Simulation summary

| Compound | Symmetry | System | Method | Remark | Result | measured |
|---|---|---|---|---|---|---|
| ordered Zr₀.₅Ti₀.₅O₂ | P2/c, #13 | - | DFT-PBEsol | - | unit-cell edge length a 5.473 Å; cell length b 5.490 Å; unit-cell edge length c 5.755 Å; density ρ 4.411 g/cm^3; mean nearest-neighbour (NN) spacing 1.945 Å; angle β between the conventional lattice vectors a and c 117.8 ° | Zr0.5Ti0.5O2 (orthorhombic, Pbcn): density 5.15 g/cm³ (theoretical density from unit cell) |
| ordered HgS₀.₆Te₀.₄ | Cm, #8 | v(S)[0] center (site 2 of 3), relative to the pure elements, supercell of 30 atoms | rev-vdW-DF2 | doubtful: it includes the strain energy of another functional's geometry | defect formation energy 0.97 eV | - |
| layered lithium niobite(11-20) slab | - | thickness t = 5.8 Å | DFT (r2SCAN) | - | electron affinity (EA) 2.55 eV | - |
| Ga2Al2NAs2P | Cm | - | MACE-MPA-0 (machine-learned potential) | - | volume 19.2 Å3/atom | - |
| aluminum arsenide | Cmc2₁, #36 | biaxially strained by -1% in the (10-10) plane | HSE06@PBE | - | calculated largest spacing between adjacent energy levels near the Fermi level 2.254 eV; calculated energy of the lowest unoccupied state relative to the highest occupied state 2.254 eV | unstrained AlAs (phase not stated): band gap 2.24 eV (4 K) |
| MgZnO2 | R-3m | neutral O interstitial, under -1.6% of biaxial strain in the (0001) plane ({111} on the underlying cubic axes), 28-atom cell, from the pure elements | MACE-MPA-0+D3(BJ) (machine-learned potential) | - | defect formation energy 2.21 eV | - |
| Pt₃Ni₄(100) slab | C2/m, #12 | thickness t = 16.0 Å | DFT (r2SCAN) | - | net magnetic moment μ 0.63 μB/atom | - |
| TiTaAl4 | Amm2 | (010) surface, 3.9 Å film | DFT-PBEsol | - | WF 4.22 eV | - |
| HfTa2C3 | P-3m1 | (10-10) surface, 8.3 Å film | PET-OMat-S (machine-learned potential) | - | surface formation energy 3.45 J m-2 | - |
| ordered In₀.₂Al₀.₈Sb | P1, #1 | - | AM05 | - | calculated largest spacing between adjacent energy levels near the Fermi level 0.970 eV; calculated energy of the lowest unoccupied state relative to the highest occupied state 0.970 eV | - |
| NiSn₄ | Ccce, #68 | - | PET-OMat-S (machine-learned potential) | - | volume 23.4 Å3/atom | - |
| iridium(III) bromide | C2/m, #12 | atomically thin sheet, layer count 1 | HSE06@PBE | - | calculated minimum direct band gap 3.153 eV | - |